Computed values

According to r2SCAN meta-GGA, HgLi$_{3}$ (space group Fm-3m, #225) has a phonon cutoff energy of 48 meV.
According to PBEsol + SOC, MnP-type ZrTe has a phonon cutoff energy of 28 meV.